Relaxed structures from a DFT study of a Si vacancy near the interface of Si4O5N2 on Si(001)

They can include metastable forms and reference structures, such as a clean host or a free molecule. Learned potentials proposed many of the starting structures, and made any amorphous part.

A periodic cell (H6N22O54Si153, charge +1, net moment 1 μB), relaxed in r2SCAN:
235
Lattice="11.5491 0 0 0 11.5491 0 -0.5436 -0.5228 28.8671" pbc="T T T"
O 10.908 7.305 0.172
O 3.289 11.346 0.327
O 0.384 11.371 0.31
Si 10.289 11.434 0.502
Si 9.293 3.855 0.574
O 5.13 6.035 0.595
Si 4.932 11.263 0.621
Si 2.19 3.564 0.654
Si 4.557 7.548 0.654
Si 5.191 3.29 0.829
Si 9.46 7.461 1.006
Si 2.255 7.606 1.015
Si 1.833 11.37 1.127
Si 9.544 1.805 1.82
O 5.527 8.083 1.851
Si 5.452 5.248 2.038
Si 1.774 5.54 2.02
Si 9.533 9.596 1.96
Si 5.467 1.466 2.142
Si 1.817 1.846 2.245
Si 9.361 5.531 2.233
Si 5.511 9.677 2.287
Si 1.798 9.44 2.382
Si 7.562 1.741 3.268
Si 11.328 1.885 3.427
Si 7.367 5.627 3.415
Si 11.383 5.579 3.434
Si 7.594 9.673 3.388
Si 3.627 5.579 3.507
Si 11.316 9.479 3.517
Si 3.679 1.746 3.638
Si 3.666 9.588 3.744
Si 7.461 3.675 4.735
Si 7.468 7.633 4.704
Si 11.331 -0.079 4.794
Si 7.553 -0.046 4.82
Si 11.326 7.522 4.816
Si 3.669 3.711 4.923
Si 11.34 3.734 4.881
Si 3.671 7.534 4.875
Si 3.612 -0.079 5.058
Si 9.372 7.561 6.139
Si 5.628 -0.097 6.226
Si 9.438 -0.082 6.202
Si 1.716 3.715 6.248
Si 5.614 3.705 6.224
Si 9.359 3.738 6.18
Si 1.706 7.563 6.188
Si 5.611 7.585 6.188
Si 1.637 -0.085 6.26
Si 1.675 9.503 7.539
Si 9.397 9.501 7.521
Si 1.688 1.81 7.619
Si 5.591 1.797 7.596
Si 9.402 1.82 7.577
Si 1.711 5.666 7.588
Si 5.612 5.662 7.564
Si 9.352 5.676 7.563
Si 5.58 9.51 7.558
Si 3.648 1.79 8.924
Si 11.316 1.813 8.95
Si 11.303 5.65 8.915
Si 3.668 5.682 8.931
Si 3.613 9.532 8.877
Si 7.488 9.524 8.934
Si 11.316 9.509 8.899
Si 7.487 1.792 8.965
Si 7.464 5.71 9.001
Si 11.293 7.601 10.249
Si 3.63 -0.13 10.286
Si 7.476 -0.136 10.35
Si 11.317 -0.13 10.292
Si 3.659 3.72 10.259
Si 7.498 3.732 10.276
Si 11.344 3.722 10.294
Si 3.611 7.649 10.281
Si 7.406 7.676 10.382
Si 1.713 -0.137 11.648
Si 1.747 3.672 11.631
Si 9.412 3.672 11.622
Si 5.578 3.775 11.616
Si 1.668 7.561 11.617
Si 9.401 7.642 11.636
Si 5.51 -0.089 11.705
Si 9.418 -0.131 11.693
Si 5.423 7.847 11.783
Si 9.454 5.645 12.843
Si 5.515 5.782 12.847
Si 1.706 5.603 12.949
Si 1.744 1.76 13.048
Si 5.569 1.854 12.994
Si 1.661 9.475 12.958
Si 9.436 1.788 13.06
Si 9.391 9.515 13.082
Si 5.398 9.805 13.415
Si 7.491 5.822 14.045
Si -0.242 5.434 14.253
Si 3.666 5.614 14.265
Si -0.179 1.692 14.431
Si 3.696 1.744 14.401
Si 7.473 1.749 14.387
Si -0.185 9.434 14.391
Si 7.51 9.693 14.556
Si 7.324 3.898 15.269
Si -0.14 7.368 15.51
Si 3.992 11.22 15.536
Si 7.547 7.591 15.594
Si 3.59 3.74 15.725
Si -0.113 -0.244 15.811
Si 11.246 3.59 15.814
Si 7.701 0.014 16.079
Si 3.741 7.09 16.096
Si 9.048 3.867 16.749
Si 5.589 4.411 16.794
Si 9.496 7.083 16.797
Si 1.945 -0.068 16.89
H 2.137 1.429 16.893
Si 1.675 4.293 17.042
Si 1.601 6.831 16.978
Si 5.875 6.788 17.001
Si 5.651 -0.094 17.278
N 9.296 5.426 17.421
Si 9.744 -0.057 17.476
O 8.289 2.756 17.756
O 5.394 10.063 18.175
O 6.009 3.906 18.323
O 1.332 7.803 18.261
N 5.657 1.297 18.398
N 9.801 7.619 18.427
O 10.245 1.123 18.521
O 1.993 3.647 18.513
O 6.339 6.91 18.549
O 9.515 10.216 18.456
Si 6.895 2.561 18.589
Si 9.73 5.99 18.962
Si 1.888 -0.129 19.297
Si 9.422 8.926 19.433
O 11.165 5.423 19.456
O 3.436 8.618 19.517
Si 4.458 9.89 19.522
N 3.594 -0.157 19.59
Si 1.829 8.331 19.707
Si 4.56 1.268 19.779
N 1.081 1.42 19.861
Si 7.189 7.037 19.936
Si 10.9 1.294 20.014
Si 1.947 2.978 20
N 7.834 8.644 20.017
O 7.412 2.291 20.086
N 8.523 5.898 20.142
N 1.217 9.95 20.05
N 3.505 2.477 20.546
O 1.401 7.05 20.693
O 7.578 -0.329 20.785
Si 0.473 5.655 20.827
O 10.406 9.006 20.77
O 5.436 9.657 20.785
O 10.633 -0.032 20.884
O 10.2 2.478 20.884
O 1.341 4.232 20.941
H 6.175 6.821 20.966
Si 7.037 9.721 21.068
Si 7.073 1.157 21.222
Si -0.067 10.178 21.185
N 5.392 1.121 21.33
Si 9.044 5.621 21.755
N 10.78 5.839 22.039
H 2.927 0.485 22.075
Si 3.903 1.577 22.065
O 8.651 4.125 22.216
Si 9.294 2.646 22.252
O 8.039 1.621 22.429
O 8.117 6.681 22.558
O 7.331 9.253 22.601
O 0.568 10.379 22.669
Si 7.242 7.802 23.327
O 5.653 7.42 23.37
O 3.967 2.032 23.628
O 10.212 2.434 23.552
Si 10.977 6.155 23.732
H 1.217 4.665 23.791
O 10.816 7.741 24.072
Si 1.025 10.893 24.171
N 0.874 5.454 24.323
O 3.235 8.091 24.336
O 2.533 -0.067 24.367
H 7.083 4.364 24.353
O 9.65 5.531 24.454
O 0.073 0.556 24.64
Si 4.715 7.511 24.691
Si 3.596 1.043 24.914
Si 10.502 1.67 24.946
N 7.846 7.745 24.926
N 0.885 9.485 25.125
N 7.115 4.95 25.176
Si 8.392 6.08 25.326
Si 10.912 8.757 25.345
O 4.929 0.281 25.424
O 4.605 6.026 25.375
O 9.795 9.918 25.432
Si 2.205 8.504 25.543
O 9.215 0.925 25.588
N 5.385 8.62 25.824
O 10.997 2.799 25.979
Si 1.354 5.554 25.981
Si 7.066 8.835 26.037
N 7.277 10.557 26.025
O 3.036 1.962 26.121
Si 5.736 5.145 26.172
O 1.813 7.083 26.219
Si 8.905 11.023 26.239
O 2.481 4.476 26.408
Si 5.94 -0.074 26.661
O 10.883 7.917 26.722
O 2.965 9.387 26.652
N 5.099 3.674 26.799
Si 3.405 3.289 27.017
N 0.008 5.262 27.024
N 8.874 6.154 26.951
Si 4.458 9.108 27.173
O 6.498 1.303 27.313
Si -0.398 3.622 27.356
O 6.293 6.039 27.421
Si 10.46 6.518 27.435
O 7.461 8.386 27.554
O 9.225 11.031 27.834
Si 6.081 2.758 27.934
Si 7.626 6.799 27.95
N 5.097 10.548 27.885
O 0.72 2.828 28.2
O 4.375 7.898 28.225
O 9.891 3.602 28.336
O 7.429 3.462 28.482
H 1.192 7.335 28.528
N 3.186 2.987 28.733

A periodic cell (H6N22O54Si153, net moment 2 μB), relaxed in r2SCAN:
235
Lattice="11.5491 0 0 0 11.5491 0 -0.5436 -0.5228 28.8671" pbc="T T T"
O 10.913 7.303 0.168
O 3.292 11.345 0.326
O 0.388 11.371 0.309
Si 10.293 11.434 0.505
Si 9.297 3.853 0.574
O 5.128 6.035 0.596
Si 4.935 11.262 0.624
Si 2.192 3.565 0.655
Si 4.558 7.549 0.656
Si 5.19 3.288 0.83
Si 9.467 7.461 1.006
Si 2.257 7.608 1.019
Si 1.837 11.371 1.13
Si 9.549 1.805 1.823
O 5.533 8.084 1.848
Si 5.454 5.247 2.039
Si 1.779 5.541 2.023
Si 9.538 9.595 1.963
Si 5.47 1.466 2.144
Si 1.821 1.847 2.248
Si 9.366 5.531 2.232
Si 5.515 9.677 2.29
Si 1.802 9.442 2.387
Si 7.564 1.742 3.272
Si 11.332 1.886 3.433
Si 7.371 5.627 3.416
Si 11.386 5.581 3.437
Si 7.598 9.673 3.392
Si 3.632 5.579 3.511
Si 11.319 9.481 3.523
Si 3.682 1.746 3.643
Si 3.671 9.589 3.748
Si 7.464 3.677 4.739
Si 7.472 7.632 4.708
Si 11.334 -0.077 4.801
Si 7.557 -0.046 4.825
Si 11.33 7.524 4.822
Si 3.673 3.712 4.928
Si 11.343 3.736 4.886
Si 3.675 7.535 4.88
Si 3.616 -0.079 5.063
Si 9.376 7.563 6.146
Si 5.632 -0.096 6.233
Si 9.441 -0.078 6.211
Si 5.617 3.707 6.231
Si 9.361 3.743 6.186
Si 1.711 7.564 6.194
Si 5.615 7.585 6.194
Si 1.641 -0.084 6.267
Si 1.72 3.717 6.255
Si 1.68 9.503 7.546
Si 9.399 9.504 7.53
Si 1.693 1.813 7.627
Si 5.596 1.798 7.603
Si 9.404 1.828 7.584
Si 1.715 5.668 7.597
Si 5.615 5.664 7.572
Si 9.354 5.68 7.572
Si 5.585 9.51 7.566
Si 3.653 1.793 8.933
Si 3.671 5.684 8.941
Si 11.307 5.653 8.924
Si 3.618 9.532 8.887
Si 7.491 9.525 8.944
Si 11.321 9.509 8.907
Si 7.491 1.799 8.974
Si 11.32 1.82 8.957
Si 7.467 5.716 9.012
Si 3.636 -0.128 10.294
Si 11.322 -0.126 10.294
Si 3.664 3.722 10.27
Si 7.498 3.739 10.288
Si 11.35 3.727 10.306
Si 11.298 7.602 10.262
Si 3.616 7.65 10.294
Si 7.479 -0.131 10.356
Si 7.404 7.68 10.397
Si 1.756 3.685 11.647
Si 9.415 3.674 11.63
Si 5.579 3.793 11.632
Si 1.673 7.56 11.631
Si 9.402 7.636 11.646
Si 1.715 -0.128 11.651
Si 5.518 -0.083 11.715
Si 9.425 -0.137 11.695
Si 5.422 7.852 11.805
Si 9.45 5.641 12.858
Si 5.495 5.79 12.882
Si 5.576 1.864 12.997
Si 1.733 5.611 12.977
Si 1.66 9.485 12.957
Si 1.757 1.768 13.055
Si 9.447 1.779 13.059
Si 9.389 9.511 13.09
Si 5.386 9.825 13.435
Si 7.487 5.814 14.062
Si -0.236 5.437 14.253
Si 3.667 5.691 14.342
Si -0.168 1.697 14.434
Si 7.489 1.742 14.379
Si 3.709 1.776 14.413
Si -0.185 9.418 14.395
Si 7.507 9.664 14.567
Si 7.327 3.876 15.278
Si -0.123 7.359 15.529
Si 4.003 11.225 15.51
Si 7.514 7.569 15.632
Si 3.609 3.776 15.736
Si -0.106 -0.251 15.802
Si -0.274 3.593 15.823
Si 3.735 7.395 16.005
Si 7.709 0.002 16.068
Si 9.068 3.855 16.736
Si 5.62 4.41 16.802
Si 9.494 7.077 16.783
Si 1.959 -0.08 16.871
H 2.15 1.417 16.888
Si 1.695 4.326 17.048
Si 1.665 6.833 16.951
Si 5.794 6.76 16.997
Si 5.657 -0.1 17.265
N 9.3 5.416 17.413
Si 9.751 -0.066 17.466
O 8.311 2.74 17.751
O 5.399 10.064 18.172
O 6.036 3.899 18.342
O 1.339 7.779 18.259
N 5.668 1.289 18.392
N 9.805 7.609 18.421
O 10.254 1.109 18.52
O 2.001 3.648 18.517
O 9.521 10.21 18.454
Si 6.914 2.552 18.579
O 6.299 6.913 18.551
Si 9.729 5.982 18.95
Si 1.894 -0.138 19.281
Si 9.424 8.915 19.422
O 11.157 5.407 19.46
O 3.439 8.615 19.524
Si 4.462 9.884 19.514
N 3.599 -0.161 19.589
Si 1.831 8.319 19.692
Si 4.568 1.264 19.767
N 1.089 1.412 19.857
Si 7.175 7.029 19.91
Si 10.911 1.285 20.007
Si 1.952 2.975 19.993
N 7.835 8.634 20.007
N 1.219 9.943 20.04
O 7.435 2.267 20.076
N 8.519 5.894 20.133
N 3.51 2.47 20.545
O 1.399 7.044 20.696
O 7.588 -0.344 20.791
Si 0.475 5.648 20.819
O 10.405 9.001 20.767
O 5.439 9.653 20.782
O 10.642 -0.035 20.889
O 10.211 2.47 20.882
O 1.344 4.225 20.947
H 6.191 6.819 20.972
Si 7.04 9.706 21.057
Si 7.083 1.145 21.214
Si -0.062 10.169 21.171
N 5.401 1.118 21.323
Si 9.043 5.613 21.738
N 10.78 5.833 22.036
H 2.94 0.471 22.073
Si 3.911 1.569 22.053
Si 9.299 2.638 22.241
O 8.658 4.117 22.212
O 8.045 1.613 22.425
O 8.123 6.658 22.572
O 7.333 9.238 22.594
O 0.572 10.366 22.663
Si 7.246 7.789 23.318
O 5.655 7.409 23.373
O 10.213 2.426 23.549
O 3.971 2.024 23.621
Si 10.976 6.149 23.724
H 1.259 4.705 23.764
O 10.808 7.736 24.068
Si 1.027 10.883 24.16
N 0.876 5.457 24.322
O 3.237 8.082 24.338
O 2.534 -0.075 24.368
H 7.085 4.365 24.351
O 9.662 5.523 24.468
O 0.075 0.545 24.637
Si 4.718 7.505 24.691
Si 3.599 1.038 24.905
Si 10.506 1.662 24.939
N 7.846 7.74 24.923
N 0.887 9.476 25.121
N 7.119 4.945 25.178
Si 8.396 6.077 25.324
Si 10.913 8.75 25.339
O 4.931 0.275 25.422
O 4.608 6.022 25.379
O 9.797 9.912 25.435
Si 2.207 8.497 25.543
O 9.22 0.92 25.589
N 5.386 8.618 25.822
O 11.002 2.788 25.977
Si 1.356 5.55 25.978
Si 7.068 8.83 26.032
N 7.28 10.554 26.025
O 3.042 1.958 26.116
Si 5.74 5.141 26.174
O 1.821 7.077 26.226
Si 8.908 11.018 26.24
O 2.483 4.47 26.404
O 2.967 9.384 26.65
Si 5.941 -0.078 26.659
O 10.889 7.91 26.717
N 5.102 3.67 26.799
Si 3.408 3.284 27.014
N 0.009 5.256 27.019
N 8.875 6.153 26.951
Si 4.46 9.105 27.172
O 6.498 1.299 27.313
Si -0.397 3.616 27.351
O 6.296 6.034 27.424
Si 10.463 6.513 27.432
O 7.461 8.383 27.551
O 9.227 11.028 27.835
Si 6.081 2.753 27.937
N 5.098 10.545 27.884
Si 7.629 6.798 27.951
O 0.72 2.827 28.202
O 4.376 7.894 28.223
O 9.888 3.598 28.326
O 7.43 3.456 28.484
H 1.195 7.336 28.532
N 3.187 2.984 28.73

A periodic cell (H6N22O54Si153, charge -2), relaxed in r2SCAN:
235
Lattice="11.5491 0 0 0 11.5491 0 -0.5436 -0.5228 28.8671" pbc="T T T"
O 10.921 7.288 0.148
O 0.406 11.348 0.296
O 3.311 11.319 0.321
Si 10.31 11.412 0.504
Si 9.31 3.835 0.565
O 5.159 6.021 0.59
Si 4.955 11.249 0.63
Si 2.207 3.557 0.655
Si 4.582 7.532 0.652
Si 5.204 3.281 0.826
Si 9.482 7.442 1.002
Si 2.284 7.586 1.02
Si 1.855 11.35 1.125
Si 9.568 1.784 1.811
O 5.576 8.074 1.823
Si 5.482 5.232 2.041
Si 1.807 5.521 2.025
Si 9.564 9.572 1.967
Si 5.493 1.456 2.137
Si 1.845 1.827 2.236
Si 9.392 5.508 2.225
Si 5.547 9.66 2.292
Si 1.827 9.421 2.385
Si 7.592 1.717 3.271
Si 11.357 1.858 3.417
Si 11.418 5.55 3.432
Si 7.404 5.596 3.421
Si 7.627 9.646 3.4
Si 3.661 5.553 3.513
Si 11.349 9.449 3.526
Si 3.704 1.722 3.639
Si 3.7 9.56 3.746
Si 7.51 7.6 4.716
Si 7.593 -0.07 4.829
Si 7.509 3.645 4.75
Si 11.366 7.487 4.821
Si 11.37 11.448 4.792
Si 3.708 3.682 4.931
Si 11.387 3.699 4.873
Si 3.709 7.506 4.884
Si 3.651 11.444 5.059
Si 9.486 -0.105 6.208
Si 5.654 3.668 6.234
Si 9.426 3.709 6.187
Si 1.745 7.523 6.199
Si 5.65 7.549 6.197
Si 9.42 7.523 6.151
Si 5.667 11.422 6.234
Si 1.754 3.668 6.259
Si 1.674 11.434 6.264
Si 1.717 9.471 7.54
Si 9.456 9.472 7.518
Si 1.758 1.766 7.648
Si 5.644 1.762 7.612
Si 9.476 1.797 7.588
Si 1.744 5.617 7.597
Si 5.653 5.622 7.574
Si 9.402 5.637 7.583
Si 5.627 9.476 7.564
Si 3.698 5.611 8.932
Si 3.65 9.483 8.877
Si 7.556 9.491 8.917
Si 11.369 9.481 8.915
Si 3.72 1.706 8.973
Si -0.161 1.768 8.983
Si 7.558 1.773 8.959
Si 11.351 5.637 8.953
Si 7.51 5.672 9.011
Si -0.12 -0.176 10.341
Si 7.553 -0.152 10.313
Si -0.168 3.692 10.315
Si 3.711 3.654 10.283
Si 7.506 3.694 10.301
Si 3.663 7.577 10.254
Si 11.345 7.596 10.305
Si 7.42 7.642 10.362
Si 3.792 11.32 10.352
Si 9.433 3.659 11.632
Si 9.409 7.656 11.646
Si 9.486 -0.163 11.677
Si 1.787 3.639 11.651
Si 5.599 3.679 11.69
Si 1.743 7.561 11.652
Si 5.45 7.969 11.719
Si 1.844 11.329 11.699
Si 5.72 11.06 11.754
Si 9.454 5.646 12.842
Si 5.507 5.831 12.791
Si 5.607 1.603 12.968
Si 1.76 5.583 12.96
Si 1.786 1.718 13.062
Si 9.454 1.756 13.051
Si 1.914 9.427 13.124
Si 9.377 9.531 13.128
Si 7.472 5.837 14.026
Si -0.223 5.452 14.232
Si 3.704 5.667 14.306
Si -0.166 1.696 14.428
Si 3.734 1.738 14.422
Si 7.488 1.717 14.381
Si 3.961 9.316 14.428
Si -0.135 9.427 14.366
Si 7.353 9.779 14.44
Si 7.311 3.881 15.235
Si -0.138 7.378 15.515
Si 7.472 7.662 15.532
Si 3.633 3.768 15.711
Si -0.169 -0.248 15.808
Si 3.798 -0.226 15.751
Si -0.267 3.612 15.805
Si 3.71 7.469 15.879
Si 7.669 -0.01 16.069
Si 9.054 3.883 16.701
Si 9.437 7.123 16.721
Si 5.626 4.449 16.777
Si 5.775 6.801 16.913
Si 1.673 6.857 16.912
Si 1.808 0.137 16.972
H 1.83 1.639 17.009
Si 1.71 4.352 17.024
Si 5.611 -0.048 17.286
N 9.265 5.456 17.372
Si 9.687 -0.011 17.473
O 8.312 2.794 17.764
O 1.361 7.816 18.233
O 5.399 10.121 18.233
O 6.042 3.957 18.337
N 5.655 1.347 18.42
N 9.751 7.657 18.381
O 10.256 1.143 18.543
O 1.99 3.702 18.528
O 6.288 6.976 18.484
O 9.492 10.273 18.491
Si 6.909 2.605 18.578
Si 9.696 6.028 18.898
Si 1.857 -0.059 19.316
O 11.125 5.465 19.434
Si 9.386 8.951 19.402
Si 4.439 9.943 19.546
N 3.568 -0.103 19.622
O 3.421 8.67 19.558
Si 1.811 8.371 19.668
Si 4.549 1.322 19.772
N 1.063 1.482 19.94
Si 7.139 7.067 19.852
Si 10.888 1.326 20.032
Si 1.931 3.036 20.002
N 7.801 8.669 20.009
N 1.191 9.988 20.036
O 7.422 2.314 20.087
N 8.493 5.934 20.099
N 3.491 2.53 20.564
O 1.363 7.104 20.682
O 7.564 -0.305 20.814
Si 0.446 5.706 20.785
O 10.372 9.026 20.755
O 5.408 9.701 20.827
O 10.624 0.005 20.924
O 10.175 2.508 20.903
O 1.322 4.297 20.947
H 6.16 6.835 20.917
Si 7.015 9.742 21.061
Si 7.056 1.189 21.213
Si -0.094 10.191 21.158
N 5.378 1.166 21.336
Si 9.019 5.649 21.697
N 10.753 5.868 22.011
H 2.906 0.526 22.085
Si 3.886 1.614 22.054
Si 9.26 2.678 22.249
O 8.632 4.163 22.21
O 8.003 1.66 22.442
O 8.11 6.685 22.557
O 7.321 9.268 22.601
O 0.552 10.354 22.659
Si 7.238 7.812 23.304
O 5.649 7.42 23.364
O 3.956 2.046 23.636
O 10.167 2.458 23.565
H 1.312 4.786 23.693
Si 10.962 6.16 23.695
O 10.8 7.747 24.054
Si 1.014 10.885 24.141
H 7.078 4.39 24.32
N 0.862 5.462 24.297
O 3.235 8.087 24.331
O 2.52 -0.068 24.365
O 9.66 5.535 24.459
O 0.056 0.55 24.603
Si 4.717 7.51 24.683
Si 3.591 1.041 24.901
Si 10.493 1.669 24.929
N 7.84 7.748 24.912
N 0.885 9.483 25.117
N 7.118 4.95 25.16
Si 8.392 6.087 25.307
Si 10.911 8.752 25.328
O 4.921 0.268 25.414
O 4.609 6.025 25.369
O 9.795 9.913 25.426
Si 2.202 8.499 25.536
O 9.219 0.92 25.599
N 5.383 8.619 25.817
O 11.019 2.774 25.974
Si 1.354 5.545 25.951
Si 7.065 8.829 26.028
N 7.279 10.553 26.02
O 3.041 1.951 26.124
Si 5.743 5.142 26.162
O 1.82 7.072 26.209
Si 8.908 11.014 26.241
O 2.485 4.467 26.381
O 2.965 9.378 26.647
Si 5.935 -0.083 26.651
O 10.889 7.908 26.703
N 5.106 3.671 26.787
N 8.875 6.155 26.934
Si 3.41 3.285 27.009
N 0.009 5.251 26.993
Si 4.458 9.099 27.172
O 6.493 1.297 27.294
Si -0.385 3.611 27.342
O 6.303 6.032 27.41
Si 10.465 6.507 27.413
O 7.461 8.378 27.545
O 9.237 11.006 27.832
Si 6.086 2.752 27.928
Si 7.636 6.793 27.946
N 5.104 10.537 27.877
O 0.736 2.834 28.195
O 4.377 7.879 28.209
O 9.896 3.59 28.309
O 7.444 3.443 28.465
H 1.223 7.302 28.529
N 3.2 2.985 28.722

A periodic cell (H6N22O54Si153, net moment 2 μB), relaxed in r2SCAN:
235
Lattice="11.5491 0 0 0 11.5491 0 -0.5436 -0.5228 28.8671" pbc="T T T"
O 10.921 7.312 0.176
O 0.392 11.377 0.311
O 3.295 11.35 0.326
Si 10.297 11.436 0.506
Si 2.198 3.564 0.642
Si 9.304 3.855 0.578
O 5.128 6.042 0.598
Si 4.939 11.268 0.622
Si 4.561 7.557 0.661
Si 5.198 3.293 0.827
Si 9.474 7.465 1.015
Si 2.26 7.617 1.023
Si 1.841 11.377 1.131
Si 9.552 1.809 1.825
O 5.537 8.093 1.852
Si 5.456 5.253 2.04
Si 1.782 5.544 2.016
Si 9.542 9.603 1.969
Si 5.474 1.473 2.145
Si 1.825 1.856 2.244
Si 9.37 5.535 2.237
Si 5.519 9.687 2.292
Si 1.805 9.451 2.392
Si 7.567 1.754 3.274
Si 11.337 1.897 3.431
Si 7.373 5.638 3.418
Si 11.391 5.589 3.438
Si 7.601 9.687 3.397
Si 3.632 5.588 3.51
Si 11.323 9.494 3.53
Si 3.685 1.759 3.641
Si 3.675 9.602 3.751
Si 7.468 3.69 4.744
Si 7.473 7.646 4.711
Si 11.337 -0.06 4.805
Si 7.559 -0.029 4.83
Si 11.332 7.535 4.825
Si 3.675 3.723 4.929
Si 11.348 3.746 4.887
Si 3.676 7.546 4.881
Si 3.619 -0.063 5.064
Si 9.376 7.582 6.149
Si 5.634 -0.075 6.237
Si 9.445 -0.053 6.216
Si 5.618 3.722 6.233
Si 9.368 3.758 6.19
Si 1.712 7.578 6.197
Si 5.616 7.601 6.197
Si 1.645 -0.065 6.27
Si 1.723 3.73 6.256
Si 1.68 9.522 7.546
Si 9.401 9.53 7.529
Si 1.695 1.831 7.634
Si 5.596 1.817 7.611
Si 9.408 1.851 7.599
Si 1.716 5.68 7.598
Si 5.615 5.678 7.574
Si 9.357 5.697 7.572
Si 5.585 9.53 7.566
Si 3.653 1.813 8.943
Si 3.67 5.7 8.944
Si 11.309 5.681 8.925
Si 11.321 9.54 8.906
Si 3.617 9.553 8.886
Si 7.493 9.554 8.942
Si 7.489 1.823 8.987
Si 11.328 1.847 8.973
Si 7.469 5.727 9.01
Si 3.629 -0.111 10.299
Si 11.324 -0.102 10.306
Si 3.661 3.742 10.283
Si 7.489 3.761 10.31
Si 11.346 3.764 10.317
Si 11.308 7.636 10.259
Si 3.618 7.67 10.288
Si 7.469 -0.105 10.367
Si 7.419 7.695 10.372
Si 9.412 3.693 11.647
Si 1.679 7.619 11.636
Si 9.408 7.651 11.631
Si 1.717 -0.1 11.669
Si 5.501 -0.081 11.728
Si 9.421 -0.114 11.7
Si 1.753 3.748 11.66
Si 5.564 3.804 11.663
Si 5.449 7.853 11.764
Si 9.455 5.669 12.861
Si 5.496 5.825 12.888
Si 1.721 1.815 13.048
Si 5.552 1.856 13.028
Si 1.749 5.687 12.992
Si 1.681 9.528 13.005
Si 9.432 1.794 13.079
Si 9.393 9.521 13.072
Si 5.4 9.767 13.386
Si 7.49 5.839 14.062
Si -0.228 5.487 14.256
Si 7.467 1.747 14.398
Si 3.645 1.99 14.373
Si 3.681 5.917 14.366
Si -0.202 9.444 14.394
Si -0.178 1.729 14.455
Si 7.516 9.645 14.538
Si 7.308 3.898 15.266
Si -0.118 7.398 15.55
Si 7.515 7.576 15.649
Si 3.964 10.137 15.631
Si 3.587 3.946 15.698
Si -0.099 -0.233 15.808
Si -0.273 3.642 15.822
Si 7.686 -0.036 16.047
Si 3.78 7.681 16.074
H 2.502 1.171 16.714
Si 9.052 3.865 16.72
Si 2.026 -0.255 16.801
Si 5.605 4.443 16.79
Si 9.494 7.085 16.8
Si 1.694 4.398 17.042
Si 5.782 6.783 17.023
Si 1.702 6.905 16.958
Si 5.649 -0.301 17.274
N 9.285 5.418 17.42
Si 9.733 -0.084 17.465
O 8.28 2.714 17.687
N 5.627 1.194 18.309
O 5.987 3.826 18.299
O 1.329 7.8 18.288
O 5.481 9.967 18.335
N 9.797 7.602 18.444
O 10.216 1.102 18.512
Si 6.876 2.478 18.496
O 2.007 3.649 18.479
O 9.499 10.196 18.459
O 6.308 6.883 18.575
Si 9.721 5.971 18.959
Si 1.892 -0.185 19.25
Si 9.406 8.907 19.442
O 11.15 5.389 19.46
N 3.591 -0.22 19.591
O 3.438 8.566 19.611
Si 4.466 9.83 19.622
Si 4.557 1.213 19.719
Si 1.822 8.297 19.733
N 1.087 1.388 19.79
Si 1.954 2.953 19.944
Si 7.173 7.003 19.936
Si 10.908 1.279 19.981
O 7.415 2.191 19.988
N 7.823 8.609 20.039
N 8.519 5.873 20.148
N 1.211 9.925 20.055
N 3.507 2.433 20.493
O 1.388 7.013 20.715
Si 0.471 5.613 20.819
O 10.388 9.008 20.785
O 7.583 11.166 20.791
O 10.645 -0.03 20.881
O 10.218 2.468 20.862
O 1.344 4.19 20.919
O 5.422 9.616 20.91
H 6.19 6.784 20.997
Si 7.039 9.677 21.102
Si 7.077 1.115 21.169
Si -0.072 10.172 21.179
N 5.395 1.088 21.276
Si 9.048 5.592 21.749
H 2.927 0.461 22.05
Si 3.91 1.547 22.012
N 10.784 5.802 22.044
Si 9.301 2.618 22.222
O 8.657 4.096 22.216
O 8.035 1.605 22.373
O 8.137 6.639 22.59
O 7.379 9.227 22.633
O 0.558 10.376 22.671
Si 7.268 7.773 23.34
O 5.674 7.404 23.382
O 10.207 2.39 23.532
O 3.987 2.003 23.583
Si 10.984 6.135 23.729
H 1.277 4.7 23.771
O 10.816 7.725 24.066
Si 1.031 10.884 24.165
N 0.887 5.45 24.327
O 3.249 8.077 24.338
O 2.542 -0.078 24.357
H 7.101 4.352 24.364
O 9.675 5.511 24.484
O 0.089 0.548 24.66
Si 4.73 7.502 24.695
Si 3.613 1.036 24.882
Si 10.505 1.657 24.938
N 7.86 7.726 24.945
N 0.895 9.471 25.117
N 7.132 4.935 25.189
Si 8.41 6.064 25.341
Si 10.92 8.742 25.336
O 4.942 0.275 25.412
O 4.62 6.019 25.383
O 9.805 9.907 25.433
Si 2.216 8.495 25.54
O 9.221 0.913 25.588
N 5.395 8.614 25.828
O 10.985 2.8 25.968
Si 1.365 5.549 25.982
Si 7.077 8.823 26.043
N 7.287 10.547 26.028
O 3.057 1.967 26.087
Si 5.751 5.139 26.18
O 1.829 7.077 26.228
Si 8.915 11.011 26.241
O 2.494 4.472 26.405
O 2.974 9.386 26.645
Si 5.947 -0.08 26.654
O 10.893 7.906 26.716
N 5.113 3.667 26.8
Si 3.418 3.281 27.005
N 0.02 5.257 27.025
N 8.885 6.143 26.968
Si 4.465 9.107 27.173
O 6.505 1.297 27.309
Si -0.392 3.615 27.348
O 6.304 6.032 27.431
Si 10.473 6.513 27.441
O 7.469 8.38 27.563
O 9.234 11.024 27.835
Si 6.092 2.751 27.935
N 5.102 10.549 27.882
Si 7.637 6.794 27.961
O 0.732 2.82 28.183
O 4.378 7.9 28.226
O 9.907 3.598 28.341
O 7.444 3.453 28.478
H 1.202 7.35 28.535
N 3.196 2.979 28.721
